DFT results

crystal	space group	system	theory	calculated bandgap energy [eV]
TaTe	P6̄m2, No. 187	-	PBEsol	0.00
SiS₂	P3₂21, No. 154	at 4.5 GPa	HSE06	3.17
Sn₂GaAgBa	I4mm, No. 107	-	r2SCAN	0.00
MgCaSe₂	R3m, No. 160	-	HSE12s	3.09
Ni₃RuSi₈	Pm3̄m, No. 221	+0.8% biaxial strain in the (001) plane	HSE06	0.00
NaHClBr	Cm, No. 8	+0.75% biaxial strain in the (100) plane	AM05	4.67
WRu3Al2	P4/mmm	-	r2SCAN+SOC	0.00
TiSi₂C₃	P3m1, No. 156	-3% uniaxial strain along [0001], other dimensions held	B3PW91	2.53